{"formula": "K₃V(O₂)₄", "sg": "I4̄2m, #121", "xc": "r²SCAN", "bulk modulus [GPa]": 40}
{"formula": "Ca₃Zn₃W₂O₁₂", "sg": "Ia3̄d, #230", "xc": "r²SCAN", "volume [Å³ per atom]": 12}
{"formula": "KNO₃", "sg": "P4₃32, #212", "xc": "r2SCAN+rVV10", "magnetic moment [μB per atom]": 0.0}
{"formula": "TiO(OH)₂", "sg": "P2₁/c, #14", "xc": "HSE06", "calculated band gap [eV]": 4.9}
{"formula": "AgMn₂InTe₄", "sg": "I4̄2m, #121", "xc": "r2SCAN+rVV10", "formation energy [eV per atom]": -0.4}
{"formula": "Hf₂Ni₂InSb", "sg": "I4̄2d, #122", "xc": "r²SCAN", "bulk modulus [GPa]": 136}
{"formula": "Sc4Ti15WN20", "sg": "P4/m", "case": "compare: mixture", "xc": "LDA against the same mixture relaxed again", "energy in LDA above the mixture of its competing phases [meV per atom]": 31}
{"formula": "ScHfN2", "sg": "I41/amd", "case": "(001) surface, sites: 1", "xc": "RPA, on RPBE's structures", "adsorption energy of H in the RPA [eV]": -0.27}
{"formula": "Ti₈Ta₁₇W₇", "sg": "Fm3̄m, #225", "xc": "r²SCAN", "volume [Å³ per atom]": 17}
{"formula": "SmPtAl", "sg": "Pnma, #62", "case": "(1 1 2) face", "xc": "r²SCAN", "work function [eV]": 3.7}
{"formula": "NaBa₄Lu₃H₆O₆", "sg": "I4/mmm, #139", "xc": "r²SCAN", "formation energy [eV per atom]": -2.1}
{"formula": "YSc₇C₆", "sg": "R3, #146", "xc": "r2SCAN+rVV10", "formation energy [eV per atom]": -0.6}
{"formula": "NaBa₄C₁₂H₈", "sg": "P3m1, #156", "case": "(0001) face", "xc": "r2SCAN+rVV10", "surface energy [J/m²]": 0.1}
{"formula": "ordered Ga₀.₅Al₁.₅O₃", "sg": "Ia3̄, #206", "xc": "r2SCANh", "formation energy [eV per atom]": -3.0}
{"formula": "AsS₂", "sg": "P2₁, #4", "case": "(1 1 1̄) face", "xc": "r2SCAN+rVV10", "surface energy [J/m²]": 0.2}
{"formula": "Li₂TeO₄", "sg": "P2₁/c, #14", "case": "spin-unpolarized", "xc": "r2SCAN+rVV10", "formation energy [eV per atom]": -1.7}
{"formula": "HgC₁₂F₂₃", "sg": "P1̄, #2", "case": "gap: HSE06, wavelength: 589, thickness: 500", "xc": "an independent-particle absorption spectrum (r2SCAN, shifted to HSE06's gap)", "calculated height of the onset of absorption above the band gap [eV]": 0.04, "refractive index at 589 nm": 1.52, "birefringence at 589 nm": 0.206}
{"formula": "Ti3Ag4C2", "sg": "P-3m1", "xc": "r²SCAN", "shear modulus [GPa]": 61, "Young's modulus [GPa]": 158}
{"formula": "Na₆HgTe₃", "sg": "I4/mmm, #139", "case": "(1 1 6) face", "xc": "r2SCAN+rVV10", "surface energy [J/m²]": 0.4}
{"formula": "In₂ThBr₆", "sg": "C2/c, #15", "xc": "r2SCAN+rVV10", "magnetic moment [μB per atom]": 0.0}
{"formula": "LaPbGe", "sg": "Cmcm", "case": "(010) surface", "xc": "r²SCAN", "surface energy [J/m²]": 0.6}
{"formula": "RhPt3Sb4", "sg": "P-3m1", "case": "(10-13) surface", "xc": "r²SCAN", "surface energy [J/m²]": 0.8}
{"formula": "Mg27Cd8SnTe36", "sg": "P-4m2", "case": "(111) surface", "xc": "r²SCAN", "surface energy [J/m²]": 0.5}
{"formula": "TaRe2Rh3", "sg": "P2/c", "xc": "r2SCAN, from the Fermi surface", "mean plasma frequency [eV]": 4.45}